DFT results

crystal & system & functional & remark & initial-state Zn 1s binding energy relative to the average for zinc in the defect-free film [eV] & Zn 1s binding energy shift in the initial-state approximation, relative to the same atom without the defect [eV] \\
\hline
low-density amorphous InGaZnO4 (5.53 g/cm³) & Zn atom (bonded to 4 O and 1 H; to 4 O without the defect; 2.14 Å from the defect) at interstitial H (charge -1; as H on metal; nearest metals Ga at 1.7 Å, Zn at 1.8 Å, Zn at 2.1 Å, Zn at 3.3 Å and Ga at 3.7 Å) & r²SCAN & not checked against measurements; a learned potential made the glass; usually not the lowest form at this charge; includes a lasting rearrangement of the glass; without the cell's charged background, about 0.2 eV higher per unit of positive charge; with the core hole its sign may differ & -0.61 & 0.01 \\
a-In–Ga–Zn–O with cation ratio In:Ga:Zn = 5:1:3 & Zn atom (bonded to 4 O; 2.98 Å from the defect) at an O vacancy (charge +2; the missing O was bonded to 2 In and 2 Zn; nearest metals In at 2.4 Å, Zn at 2.5 Å, Zn at 2.5 Å, In at 2.7 Å and Zn at 3.0 Å) & r²SCAN & not checked against measurements; a learned potential made the glass; without the cell's charged background, about 0.2 eV higher per unit of positive charge; with the core hole its sign may differ & 0.15 & 0.37 \\
amorphous In-Ga-Zn oxide (In:Ga:Zn = 4:2:3) & Zn atom (bonded to 4 O; 3.42 Å from the defect) at interstitial H (charge -1; as a hydroxyl; nearest metals In at 2.4 Å, In at 2.5 Å, Ga at 2.9 Å, Ga at 2.9 Å and In at 3.1 Å) & r²SCAN & not checked against measurements; a learned potential made the glass; it may ionize in a larger cell; metals trap two of the electrons, and in HSE06 such forms are almost never as stable as charge +1; includes a lasting rearrangement of the glass; without the cell's charged background, about 0.2 eV higher per unit of positive charge; with the core hole its sign may differ & 0.34 & 0.15 \\
Ga-Zn-O in the amorphous phase (Ga:Zn at. ratio 1:5) & Zn atom (neighbours O at 1.90, 1.96, 2.01 and 2.10 Å; nearest metal Ga at 2.95 Å; 2.63 Å from the defect) at interstitial H (charge +1; as a hydroxyl; nearest metals Zn at 2.4 Å, Zn at 2.6 Å, Zn at 2.6 Å, Zn at 3.0 Å and Ga at 3.0 Å) & r²SCAN & not checked against measurements; a learned potential made the glass; without the cell's charged background, about 0.2 eV higher per unit of positive charge; with the core hole its sign may differ & -0.06 & 0.60 \\
amorphous In-Ga-Zn oxide (In:Ga:Zn = 2:1:3) & Zn atom (bonded to 4 O; 3.97 Å from the defect) at interstitial H (charge +1; as a hydroxyl; nearest metals Zn at 2.4 Å, Zn at 2.4 Å, In at 2.7 Å, In at 2.8 Å and In at 2.8 Å) & r²SCAN & not checked against measurements; a learned potential made the glass; without the cell's charged background, about 0.2 eV higher per unit of positive charge; with the core hole its sign may differ & 0.29 & 0.03 \\
Ga-Zn-O in the amorphous phase (Ga:Zn at. ratio 5:1) & Zn atom (bonded to 4 O and 1 H; to 5 O without the defect; 2.11 Å from the defect) at an O vacancy holding two H (charge +2; as one H on metal and a hydroxyl; the missing O was bonded to 2 Ga and 2 Zn; nearest metals Ga at 1.8 Å, Zn at 2.2 Å, Ga at 2.3 Å, Zn at 2.5 Å and Ga at 3.2 Å) & r²SCAN & not checked against measurements; a learned potential made the glass; without the cell's charged background, about 0.2 eV higher per unit of positive charge; with the core hole its sign may differ & -0.17 & -0.12 \\
a-In–Ga–Zn–O with cation ratio In:Ga:Zn = 2:1:1 & Zn atom (bonded to 4 O; 2.49 Å from the defect) at interstitial H (charge -1; as H on metal; nearest metals Ga at 1.9 Å, In at 2.0 Å, Zn at 2.5 Å, In at 3.0 Å and In at 3.1 Å) & r²SCAN & not checked against measurements; a learned potential made the glass; usually not the lowest form at this charge; without the cell's charged background, about 0.2 eV higher per unit of positive charge; with the core hole its sign may differ & 0.10 & -0.12 \\
In-Zn-O in the amorphous phase (In:Zn at. ratio 1:5) & Zn atom (bonded to 4 O; 2.54 Å from the defect) at interstitial H (charge -1; as a hydroxyl; nearest metals Zn at 2.3 Å, Zn at 2.4 Å, Zn at 2.4 Å, Zn at 2.5 Å and In at 2.8 Å) & r²SCAN & not checked against measurements; a learned potential made the glass; it may ionize in a larger cell; metals trap two of the electrons, and in HSE06 such forms are almost never as stable as charge +1; without the cell's charged background, about 0.2 eV higher per unit of positive charge; with the core hole its sign may differ & 0.59 & 0.22 \\
In-Zn-O in the amorphous phase (In:Zn at. ratio 1:1) & Zn atom (bonded to 4 O; 3.22 Å from the defect) at an O vacancy holding two H (charge 0; as two H on metals; the missing O was bonded to 3 In and 1 Zn; nearest metals Zn at 1.9 Å, In at 2.1 Å, In at 2.2 Å, In at 2.7 Å and Zn at 3.2 Å) & r²SCAN & not checked against measurements; a learned potential made the glass; with the core hole its sign may differ & -0.08 & -0.04 \\
In-Zn-O in the amorphous phase (In:Zn at. ratio 1:3) & Zn atom (bonded to 4 O; 2.53 Å from the defect) at interstitial H (charge -1; as a hydroxyl; nearest metals Zn at 2.3 Å, Zn at 2.5 Å, Zn at 2.6 Å, In at 2.7 Å and Zn at 3.0 Å) & r²SCAN & not checked against measurements; a learned potential made the glass; it may ionize in a larger cell; metals trap two of the electrons, and in HSE06 such forms are almost never as stable as charge +1; without the cell's charged background, about 0.2 eV higher per unit of positive charge; with the core hole its sign may differ & 0.28 & -0.05 \\
In-Zn-O in the amorphous phase (In:Zn at. ratio 2:1) & Zn atom (bonded to 4 O; 3.43 Å from the defect) at an O vacancy holding one H (charge +1; as H on metal; the missing O was bonded to 2 In and 2 Zn; nearest metals In at 2.1 Å, Zn at 2.2 Å, Zn at 2.6 Å, In at 2.6 Å and Zn at 3.3 Å) & r²SCAN & not checked against measurements; a learned potential made the glass; without the cell's charged background, about 0.2 eV higher per unit of positive charge; with the core hole its sign may differ & 0.27 & -0.05 \\
a-In–Ga–Zn–O with cation ratio In:Ga:Zn = 3:1:2 & Zn atom (bonded to 4 O; 3.41 Å from the defect) at an O vacancy holding one H (charge -1; as H on metal; the missing O was bonded to 2 In and 1 Ga; nearest metals Ga at 1.8 Å, In at 2.2 Å, In at 2.4 Å, Ga at 3.4 Å and Zn at 3.5 Å) & r²SCAN & not checked against measurements; a learned potential made the glass; it may ionize in a larger cell; metals trap two of the electrons, and in HSE06 such forms are almost never as stable as charge +1; without the cell's charged background, about 0.2 eV higher per unit of positive charge; with the core hole its sign may differ & -0.34 & -0.01 \\